Computed values

| Compound | Space group | System | Functional | Remark | Result |
|---|---|---|---|---|---|
| 1T'-TaTe2 | C2/m | r2SCAN structure, axes b < c < a | DFT (r2SCAN) | without dispersion, so weakly bound layers or chains may lie too far apart | ρλ product (constant mean free path, from the direction-averaged conductivity) 39.6 ×10⁻¹⁶ Ω m² |
| aqueous scission of the tin–oxygen bond in Sn(OH)2F-OSn(OH)3 (a molecular model for SnO2) by HF in the presence of H3O⁺ | - | 1 M pre-complexed etchant, +3 explicit H2O, new metal-ligand bond forms first | r2SCAN-D4/SMD//B3LYP-D4 | this method missed its lab check; the change with temperature is unreliable; the metal has fewer neighbors than in many solids, so may react far more easily than its film; the metal may hold too few waters; ωB97M-V's barriers on metals are below measured ones; forms with a further bridge, which can be much lower, were left out | log₁₀(k_TST/s⁻¹) per bond (80 °C, [preassociated etchant] = 1 M) 3.5 |
| NiAl | #221 | randomly distributed O interstitials, N_defects/N_sites = 2.8/100 | DFT (PBEsol) | not fully relaxed | ρ 5.97 g/cm³; volume change relative to the perfect crystal with the same number of lattice sites (uncertainty at least 0.5 percentage points) 3.1 % |
| an O vacancy with added S near the interface of amorphous Al2O3 on amorphous InGaZnO4 | - | 1.5 Å into the amorphous InGaZnO4 from interface 1 | TASK | one site in one model; a metastable level in HSE06; the same calculation in HSE06 missed its lab check | thermodynamic transition level ε(+2/+1) relative to the valence band maximum of amorphous InGaZnO4 1.45 eV |